{"compound": "monoclinic Ni(VO)2(PO4)2", "space_group": "P21/c", "method": "r²SCAN+U", "bulk elastic modulus [GPa]": 109}